Simulation summary

| Crystal | Theory | Bulk modulus [GPa] |
|---|---|---|
| L12 VRh3 | r²SCAN | 280 |